[DFT-r2SCAN] a-In-Zn-O (cation ratio In:Zn = 1:5), Zn atom (bonded to 4 O; 3.64 Å from the defect) at an O vacancy (charge 0; the missing O was bonded to 1 In and 3 Zn; nearest metals Zn at 1.5 Å, Zn at 2.0 Å, Zn at 2.4 Å, In at 2.5 Å and Zn at 3.1 Å) (remark: not checked against measurements; a learned potential made the glass; with the core hole its sign may differ): initial-state zinc 1s core-electron binding energy minus its mean value in the film without defects = -0.33 eV, change in the atom's initial-state Zn 1s binding energy on introducing the defect = -0.10 eV
[DFT-HSE06] Si vacancy near the interface of ZrO2/SiO2 on Si (001), site coordinated to 4 Si in the Si layer, 7.2 Å below its upper (001) interface with SiO2 (interface 1) (remark: one site in one model; the defect moves or rebonds away from this site; not converged with the cell's size; this method missed its lab check; includes rebonding): vertical charge transition level above the Si VBM (charge -2 → -1) = 0.67 eV, relaxation energy after the vertical transition from charge -2 to -1 = 0.27 eV, ΔQ (-1/-2) = 3.9 amu^½ Å
[r²SCAN on HSE06 geometries] ordered Hf0.5Zr0.5O2 [Pc], La on the Zr site next to Ga on the Hf site, polar orthorhombic phase, Hf and Zr in alternate (001) planes, charge -1, spin 1/2, about C1 symmetry, nucleus: O with 2 Zr at 2.05 to 2.16 Å and 1 Hf at 2.13 Å, 2.68 Å from the atom with the most spin (remark: this charge is never the stable one): ¹⁷O quadrupolar coupling constant CQ = 1.45 MHz, atomic spin population (Voronoi partitioning) = 0.021 electrons
[PBEsol ΔSCF on r²SCAN+rVV10 geometries] (2×1)-reconstructed Si(100) surface with each dimer atom capped by one F, C atom (in C2H6N; bonded to 3 H and N; one of 2 alike) of reacted Ta(NMe2)5 (split into C8H24FN4Ta (with F from the slab, with no bond to the surface) and C2H6N (on Si)), 0.85 nm⁻² coverage (remark: not checked against measurements; other products may be lower): C 1s core-level shift referenced to C with 3 H neighbours and one N neighbour in Ta(NMe2)5 vapour = 0.45 eV